Calculations on neutral interstitial hydrogen (H_i) in strontium diazenide (SrN2) (#139) (supercell of 24 atoms, under nitrogen-rich conditions) with r2SCAN yield a formation enthalpy of 0.7 eV.
Calculations on a neutral W-on-Mo antisite in WMo2Si6 (C222) (36-atom cell, from the pure elements) with PBE (remark: doubtful: it includes the strain energy of another functional's geometry) yield a formation enthalpy of 0.6 eV.
Calculations on a neutral H interstitial in VGe3 (Pm-3n) (32-atom cell, Ge-rich) with PBE (remark: doubtful: it includes the strain energy of another functional's geometry) yield a formation enthalpy of 0.9 eV.
With PBE, we obtain for a neutral B interstitial in WN (P63mc) (36-atom cell, N-rich) a formation enthalpy of 0.3 eV.
Calculations on a neutral mercury vacancy (V_Hg) (site 3 of 3) in ordered Hg2Sn0.5Ge0.5Se4 (#5) (supercell size: 28 atoms, reference: pure elements) with PBE yield a formation enthalpy of 1.3 eV.
With PBEsol, we obtain for neutral interstitial silicon (Si_i) in SnSi5Ge6 (#25) (supercell size: 24 atoms, reference: pure elements) (remark: doubtful) a formation enthalpy of 3.0 eV.
With PET-MAD-S 1.6 (machine-learned potential), we obtain for a neutral As vacancy in InGaNAs (P3m1) (36-atom cell, from the pure elements) a formation enthalpy of 2.3 eV.
Calculations on a neutral tin vacancy (V_Sn) in SnCdSeTe (#160) (supercell size: 28 atoms, reference: pure elements) with SCAN (remark: doubtful: it includes the strain energy of another functional's geometry) yield a formation enthalpy of 0.4 eV.